DFT results

CaBi2TcO6 in P2_1/c / r2SCAN / me* 3.00 m0
MnPdCl6 in P-31m / r2SCAN+U+rVV10 / me* 3.40 m0
strontium metavanadate in C2/m / r2SCAN / me* 3.00 m0
Rb2TlSbO4 in I-4 / r2SCAN / me* 2.20 m0
AgCu5F12 in P-1 / r2SCAN / me* 17.00 m0
TlNpNbO6 in P-31c / r2SCAN / me* 8.10 m0
TlPSe2S in Immm / r2SCAN+rVV10 / me* 0.80 m0
C12H8N2O4Zn in Fdd2 / r2SCAN+rVV10 / me* 15.00 m0
Ca2NbWO6 in P2_1/c / r2SCAN+U / me* 1.10 m0
BaYAgTe3 in C2/m / r2SCAN+rVV10 / me* 0.39 m0
KNa2POS3 in Cm / r2SCAN / me* 1.60 m0
KH3As4O12 in P1 / r2SCAN / me* 0.57 m0